Simulation summary

TiZr4ScGe4 (P4/m, #83), same cell size and shape as ScZr4TiSi4 | HISS+SOC | density of states within about 0.2 eV of the Fermi level 0.530 states/eV per atom
Mn3O (P6322, #182), same cell size and shape as Mn3N | GGA-PBEsol | density of states within about 0.2 eV of the Fermi level 1.339 states/eV per atom | spin polarisation near the Fermi level -0.61 % | largest spin moment on one atom 0.926 μB
FeLaMg2Ba (P4/mmm, #123), biaxially strained by -1% in the (001) plane | r²SCAN | density of states within about 0.2 eV of the Fermi level 0.838 states/eV per atom | energy relative to the unstrained cell 1.187 meV/atom | mean in-plane stress, positive in tension -0.668 GPa
In5Ru4Fe (P4/mmm, #123), 10 GPa | AM05 | density of states within about 0.2 eV of the Fermi level 1.089 states/eV per atom | spin polarisation near the Fermi level -26.27 % | largest spin moment on one atom 1.965 μB
Mo3GeSi5 (I4mm, #107) | GGA-PBEsol | density of states within about 0.2 eV of the Fermi level 0.093 states/eV per atom
NiGe (P63/mmc) | r²SCAN | density of states within about 0.2 eV of the Fermi level 0.460 states/eV per atom | mean Fermi velocity 7.040 10⁵ m/s
CuSrO2 (Cmcm, #63) | rMS-RPBEl | density of states within about 0.2 eV of the Fermi level 0.168 states/eV per atom
Al6Cu3Pt (P3m1, #156) | AM05 | density of states within about 0.2 eV of the Fermi level 0.284 states/eV per atom
AlNb3 (Immm) | DFT-LDA | density of states within about 0.2 eV of the Fermi level 1.011 states/eV per atom | mean Fermi velocity 3.258 10⁵ m/s
ZrRuSi (P-62m), +1.2% shear strain between [1-100] and [0001] | WC | density of states within about 0.2 eV of the Fermi level 0.472 states/eV per atom
Al3Ti2W (Amm2, #38), uniaxial strain ε = -2.4% along [001] | GGA-PBEsol | density of states within about 0.2 eV of the Fermi level 0.703 states/eV per atom | energy relative to the unstrained cell 3.285 meV/atom | uniaxial stress, positive in tension -2.575 GPa
CoV3TiZr (R3m, #160) | r2SCAN+rVV10 | density of states within about 0.2 eV of the Fermi level 0.695 states/eV per atom
NiAs-type NbS, 7.5 GPa | LDA (VWN) | density of states within about 0.2 eV of the Fermi level 0.656 states/eV per atom | mean Fermi velocity 5.225 10⁵ m/s
PtPd2W (I4/mmm, #139) | SCAN | density of states within about 0.2 eV of the Fermi level 0.465 states/eV per atom | mean Fermi velocity 5.680 10⁵ m/s
GaV3 (Pm-3n, #223), same cell size and shape as Mo3Ga | GGA-PBEsol | density of states within about 0.2 eV of the Fermi level 1.780 states/eV per atom | spin polarisation near the Fermi level -13.75 % | largest spin moment on one atom 0.338 μB
Au2Ta2C (R-3m, #166) | GGA-PBEsol | density of states within about 0.2 eV of the Fermi level 0.510 states/eV per atom | shear modulus (Hill average) 62.66 GPa | Young's modulus (Hill average) 171.0 GPa | elastic constant C11 267.9 GPa | elastic constant C12 163.0 GPa | elastic constant C13 180.6 GPa
Pd4Os3 (C2/m, #12) | GGA-PBEsol | density of states within about 0.2 eV of the Fermi level 0.993 states/eV per atom | shear modulus (Hill average) 139.2 GPa | Young's modulus (Hill average) 358.4 GPa | Poisson's ratio (Hill average) 0.288 | longitudinal speed of sound in a polycrystal 5.300 km/s | transverse speed of sound in a polycrystal 2.893 km/s
Al5Cu2Ni2Rh (P4mm, #99), biaxially strained by -1% in the (001) plane | GGA-PBEsol | density of states within about 0.2 eV of the Fermi level 0.341 states/eV per atom | mean in-plane stress, positive in tension -1.668 GPa
monoclinic BiBaO3 (C2/m, #12), uniaxial strain ε = -1.5% along [001] | WC | density of states within about 0.2 eV of the Fermi level 0.097 states/eV per atom | energy relative to the unstrained cell 1.853 meV/atom | uniaxial stress, positive in tension -2.224 GPa
RuTi7 (I4/mmm, #139) | r2SCAN+SOC | density of states within about 0.2 eV of the Fermi level 1.563 states/eV per atom
Ta3W2Mo3 (Imm2), +0.5% biaxial strain in the (010) plane | GGA-PBEsol | density of states within about 0.2 eV of the Fermi level 0.514 states/eV per atom | energy relative to the unstrained cell 1.006 meV/atom | mean in-plane stress, positive in tension 2.054 GPa
AlNiCo2 (Fm-3m, #225), uniaxial strain ε = +0.8% along [111] | GGA-PBEsol | density of states within about 0.2 eV of the Fermi level 0.983 states/eV per atom | mean Fermi velocity 2.148 10⁵ m/s | spin polarisation near the Fermi level -51.58 % | largest spin moment on one atom 0.987 μB | magnetocrystalline anisotropy (positive for an easy axis) 0.002 meV/atom | magnetocrystalline anisotropy per volume (positive for an easy axis) 0.026 MJ/m³
ZnIr4Co (P4/mmm, #123) | PBEsol+SOC | density of states within about 0.2 eV of the Fermi level 0.970 states/eV per atom | largest spin moment on one atom 1.231 μB | largest orbital moment on one atom, in size 0.082 μB
Cu3Sr2O5 (Immm, #71), strained +2.25% in shear between [010] and [001] | GGA-PBEsol | density of states within about 0.2 eV of the Fermi level 0.497 states/eV per atom | energy relative to the unstrained cell 1.352 meV/atom | shear stress 1.559 GPa